Simulation summary

Si(100)-(2×1):H, one H per surface dimer atom, reaction Si-H* + Si2Cl6 → Si-Si(SiCl3)Cl2* + HCl (ligand exchange on a hydrogen-ended surface; SiCl3 = trichlorosilyl), 1.18 nm² supercell; rev-vdW-DF2//r2SCAN+rVV10 (remark: not checked against measurements); activation barrier (from the adsorbed state): 1.73 eV; transition-state energy (relative to the separated reactants): 1.27 eV; reverse barrier (from the adsorbed products): 0.97 eV; overall barrier (largest rise from any state to a later one, desorption included): 1.73 eV
gas-phase reaction Ta(CH3O)5 → TaO(CH3O)4 + CH3; ωB97M-V//PBE0-D3(BJ) (remark: not checked against measurements); reaction enthalpy at 298 K: 369.0 kJ/mol
the gas-phase dissociative electron attachment e⁻ + GaBrI → GaBr⁻ + I; CCSD(T)//ωB97X-D3(BJ) (remark: not checked against measurements); thermochemical threshold energy at 0 K: 0.54 eV
pristine Mo(110), full inhibitor layer of N,N-dimethylaniline (bound by PhNMe2 → C8H10N* + ½ H2), 2.0 molecules per nm² in a 1.54 nm² surface cell; optB88-vdW//r2SCAN+rVV10 (remark: r2SCAN+rVV10 missed its lab check on layers' densities and losses); mean reaction energy per molecule: -2.57 eV; reaction energy of putting back the most weakly held molecule: -2.20 eV
amorphous GaZnO_x (Ga/Zn = 1/5), Ga atom (neighbours O at 1.82, 1.83 and 1.91 Å; nearest metal Zn at 2.52 Å; 4.7 Å from the defect) with the most spin in its sphere at an O vacancy holding one H (charge 0; as H on metal; the missing O was bonded to 1 Ga and 3 Zn; nearest metals Ga at 1.7 Å, Zn at 2.2 Å, Zn at 2.3 Å, Zn at 2.7 Å and Zn at 3.3 Å); LAK on r2SCAN geometries (remark: not checked against measurements; a learned potential made the glass; it may ionize in a larger cell; the isotropic part lacks core polarization; this form is never the stable one in HSE06); isotropic ⁶⁹Ga hyperfine coupling: 1793 MHz; principal ⁶⁹Ga hyperfine value (smallest in size): 1716 MHz; principal ⁶⁹Ga hyperfine value (middle in size): 1718 MHz; principal ⁶⁹Ga hyperfine value (largest in size): 1944 MHz
amorphous In-Zn oxide (In:Zn = 1:3), H atom (of a hydroxyl; nearest O at 0.985 and 1.86 Å; its O has Zn at 2.05 Å (which has 4 O), Zn at 2.06 Å (4 O), Zn at 2.08 Å (5 O)) at interstitial H (charge +1; as a hydroxyl; nearest metals Zn at 2.5 Å, Zn at 2.5 Å, Zn at 2.6 Å, Zn at 2.6 Å and Zn at 2.6 Å); HSE06 on r2SCAN geometries (remark: such values missed their lab check, which had only other elements; a learned potential made the glass; includes a lasting rearrangement of the glass); quadrupole coupling C_Q of ²H: 0.236 MHz; field-gradient asymmetry η: 0.07
reaction Ti(N(CH3)2)(Cp)* → Ti(Cp)* + N(CH3)2* on N/Ti-terminated TiN(100); rev-vdW-DF2 (remark: this method puts whole depositions too far uphill); reaction energy (each species adsorbed separately): 1.58 eV
3C-silicon carbide, Gd_C center; HSE (remark: a less sure level; not checked against measurements; 4f levels left out); transition level above valence band (+3/+2): 1.12 eV; transition level below conduction band (+3/+2): 1.11 eV
cleavage of the GeH3–vinyl bond upon electron attachment to the isolated molecule to give the GeH3⁻ anion and C2H3; PBE0-D3(BJ)//ωB97X-D3(BJ) (remark: not checked against measurements); thermochemical threshold energy at 0 K: 1.97 eV
gas-phase dissociation Ir(allyl)(CO)2 → Ir(allyl)(CO) + CO; ωB97M-V//ωB97X-D3(BJ) (remark: not checked against measurements); bond dissociation energy at 0 K: 2.44 eV
V_O near an interface of Hf0.5Zr0.5O2/SiO2/Si(001), 0.1 Å into the amorphous SiO2 from interface 2, the first interface of SiO2 with Hf0.5Zr0.5O2, total charge +1, reaction: H in the O vacancy → the vacancy + H on a nearby anion; r2SCAN + transition-state theory with a kT/h prefactor (remark: one path at one site in one model; not checked against measurements); log10 of the zero-point-corrected forward rate per second (at 125 °C): -13.4; log10 of the zero-point-corrected forward rate per second (at 400 °C): -2.4
the reaction NH3* + F* → NH2* + HF* on Al-terminated Al3Ti(110); optB88-vdW//rev-vdW-DF2 (remark: the same calculation in rev-vdW-DF2 missed its lab check; a lower minimum lies just before the saddle); activation barrier from the separately adsorbed reactants: 1.47 eV
a shorted capacitor of polar (Pca21) Hf0.5Zr0.5O2 (001) between W(110) electrodes, 8 cation planes thick, ordered alloy, at -1% biaxial strain, bcc W strained to fit the film, abrupt single-domain model, polarization counted from cubic fluorite, at the interface that the polarization points away from; r2SCAN+rVV10 (remark: not checked against measurements); areal density of contacts from the film's Hf to the electrode's W: 15.5 per nm²; shortest length of contacts from the film's Hf to the electrode's W: 2.96 Å; mean length of contacts from the film's Hf to the electrode's W: 3.52 Å
an O vacancy with added F near the interface of amorphous Al2O3 on amorphous In3GaZn2O8, 5.2 Å into the amorphous Al2O3 from interface 1; HISS (remark: one site in one model; shallow levels aren't counted); stable charge across the gap of amorphous In3GaZn2O8: 1 e
InGaZnO4 in the amorphous state, O atom (neighbours In at 2.13 Å (which has 5 O), Ga at 2.17 Å (5 O), In at 2.21 Å (5 O), In at 2.25 Å (6 O); 2.35 Å from the defect) at an O vacancy (charge +2; the missing O was bonded to 3 In and 1 Zn; nearest metals In at 2.2 Å, In at 2.4 Å, Zn at 2.5 Å, In at 2.5 Å and Zn at 3.1 Å); LAK with a full core hole on r2SCAN geometries (remark: such values missed their lab check; a learned potential made the glass); shift of the onset of the O K-edge absorption (relative to the same atom without the defect): -0.47 eV; shift of the centroid of the O K-edge absorption (relative to the same atom without the defect): -0.54 eV
2H-molybdenum ditelluride (P63/mmc), In_Mo center; HSE (remark: not checked against measurements); emission width at 300 K (electron capture at charge 0): 0.17 eV
pristine W(110), reaction HfCp(NMe2)3 → C11H22HfN3* + H* (by C-H scission; HfCp(NMe2)3 = (cyclopentadienyl)tris(dimethylamido)hafnium) at a full inhibitor layer of hexanethiol (bound by HexSH → C6H13S* + ½ H2; 6.1 per nm²), less one molecule per cell,, surface cell area 1.48 nm²; optB88-vdW//r2SCAN+rVV10 (remark: not checked against measurements; from a constrained structure, not a true saddle; the inhibitors move aside, over an unknown barrier; the reference layer relaxed to a lower form); transition-state energy (relative to the separated reactants): 5.22 eV; activation barrier (from the adsorbed state): 6.26 eV; shift of the transition-state energy by the inhibitor (inhibited less uninhibited surface, each at its best site): 7.74 eV
C11b WSi2 (-3 0 -1)/(5 -3 4) 45° asymmetric grain boundary; r2SCAN + Landauer transport (remark: this method missed its lab check on pure metals' clean boundaries; sensitive to the cell, as the crystal has few channels; a form of nearly equal energy has another resistance); specific resistance: 24.3 fΩ m²; mean electron reflection probability (incident from the (-3 0 -1) grain): 76.4 %; mean electron reflection probability (incident from the (5 -3 4) grain): 77.5 %; Landauer conductance per area: 0.03163 ×10¹⁵ S/m²
the gas-phase dissociative electron attachment e⁻ + SnMe2Br2 → SnMeBr2⁻ + CH3; PBE0-D3(BJ)//ωB97X-D3(BJ) (remark: not checked against measurements); thermochemical threshold energy at 0 K: -0.32 eV
orthorhombic IrLuSi (Pnma), r2SCAN-optimized geometry with lattice parameters b < a < c; LAK; mean Fermi velocity: 3.87 ×10⁵ m/s
substrate-free HfO2 film 6 cation layers thick, cut parallel to the (111) plane of the monoclinic P21/c crystal, clean surface; r2SCAN+rVV10 (remark: not checked against measurements); surface energy (mean of both faces): 1.7 J/m2; energy relative to the bulk monoclinic (P21/c) phase: 437.7 meV per cation; magnitude of the difference between its faces' vacuum levels: 0.00 eV
the aqueous cleavage of the Si-N bond of Si(NH2)F2-N(SiH3)2 (a cluster model of silicon nitride) by HF, 3 further explicit waters, etchant at 1 mol/L, an alternative to the lowest path found, associative path; ωB97M-V/SMD//B3LYP-D4 (remark: this method missed its lab check; ωB97M-V's Si-N barriers are far below those from measured etch rates); Gibbs energy barrier at 25 °C (largest rise from the reactants or any minimum reached first): 38.1 kJ/mol
adsorbed SiCl layer on Si-terminated h-MoSi2(10-11), supercell area of 1.07 nm²; rev-vdW-DF2; work function (8.4 per nm²): 5.40 eV; mean Bader charge per adsorbate (8.4 per nm²): -0.01 e; work function (9.4 per nm²): 5.54 eV; mean Bader charge per adsorbate (9.4 per nm²): -0.02 e; work function (10.3 per nm²): 5.61 eV; mean Bader charge per adsorbate (10.3 per nm²): -0.01 e
In2O3 in the amorphous state, O atom (neighbours In at 2.10 Å (which has 5 O), In at 2.20 Å (6 O), In at 2.24 Å (6 O), In at 2.27 Å (5 O)), non-defective cell, melt-quench realization 2, spectrum broadened by 1 eV, photon energies calibrated using the experimental ZnO peak; r2SCAN with a full core hole (remark: not checked against measurements; a learned potential made the glass); peak cross-section of the O K-edge absorption (1st of 2 peaks): 1.38 Mb; peak cross-section of the O K-edge absorption (2nd of 2 peaks): 0.68 Mb
S diffusion along the Σ11 symmetric tilt grain boundary of fcc Cu with boundary plane (113) and tilt axis [1-10]; r²SCAN (remark: this method missed its lab check); segregation energy from its most stable site in bulk Cu (negative if bound): -0.37 eV
amorphous InZnO_x (In/Zn = 1/1), O atom (bonded to 1 In and 3 Zn at 1.95 to 2.08 Å), quenched structure 2, no defects; r2SCAN with semicore states (remark: such values missed their lab check; a learned potential made the glass); quadrupole coupling C_Q of ¹⁷O: -3.19 MHz
amorphous In-Ga-Zn oxide (In:Ga:Zn = 5:1:3), O atom (bonded to 3 In and 1 Zn; 3.92 Å from the defect) at interstitial H (charge +1; as a hydroxyl; nearest metals Zn at 2.4 Å, In at 2.5 Å, In at 2.8 Å, In at 3.0 Å and In at 3.1 Å); r²SCAN (remark: such values missed their lab check; a learned potential made the glass); quadrupole coupling C_Q of ¹⁷O: -2.64 MHz; field-gradient asymmetry η: 0.73
amorphous InGaO_x (In/Ga = 3/1), In atom (bonded to 4 O and 1 H; to 5 O without the defect; 1.97 Å from the defect) at interstitial H (charge -1; as H on metal; nearest metals In at 1.8 Å, In at 2.0 Å, Ga at 2.4 Å, In at 2.9 Å and In at 3.5 Å); LAK on r2SCAN geometries (remark: such values missed their lab check, which had only other elements; a learned potential made the glass; usually not the lowest form at this charge; includes a lasting rearrangement of the glass); quadrupole coupling C_Q of ¹¹⁵In: 359 MHz
biaxially strained (−3.0%) clean Si(001)-(2×1), reaction Pb (adatom) + Si (top layer) → Pb (top layer) + Si (adatom) (an adatom's exchange into the top layer), 2.22 nm² supercell; RPBE//r2SCAN+rVV10 (remark: not checked against measurements); reaction energy: 0.48 eV
single gas-phase pair of neutral Fe and Tc atoms, lowest-energy state found, zero impact parameter, as a function of c.m. collision energy; scalar-relativistic r2SCAN (remark: not checked against measurements; r2SCAN's free Tc atom has a configuration that isn't the lowest in CCSD(T)); distance of closest approach (at 1 eV): 1.614 Å; distance of closest approach (at 3 eV): 1.525 Å; distance of closest approach (at 10 eV): 1.379 Å; distance of closest approach (at 30 eV): 1.211 Å; distance of closest approach (at 100 eV): 0.997 Å
layer of adsorbed Cl atoms on Si-terminated ZrSi2(021) (c < a < b setting), supercell area of 0.92 nm²; optB88-vdW//rev-vdW-DF2 (remark: not checked against measurements); mean formation energy per adsorbate (1.1 per nm², against Cl2(g)): -2.54 eV; mean formation energy per adsorbate (3.3 per nm², against Cl2(g)): -2.50 eV; mean formation energy per adsorbate (4.4 per nm², against Cl2(g)): -2.36 eV; mean formation energy per adsorbate (5.5 per nm², against Cl2(g)): -2.25 eV; mean formation energy per adsorbate (6.6 per nm², against Cl2(g)): -2.19 eV
pristine Ru(0001), reaction Hf(NEtMe)4 → Hf(NEtMe)3* + NEtMe* (Hf(NEtMe)4 = tetrakis(ethylmethylamido)hafnium) at a full inhibitor layer of acetic acid (bound by AcOH → C2H3O2* + ½ H2; 7.6 per nm²), 1.57 nm² periodic slab, gas held at 10 Pa; transition-state theory on rev-vdW-DF2//r2SCAN+rVV10 (remark: not checked against measurements; a surface atom is drawn up, over an unknown barrier; from a constrained structure, not a true saddle; its electronic state is in doubt; with estimated vibrations); log10 of the rate constant of the reaction from the adsorbed state in s⁻¹ (250 °C): -50.3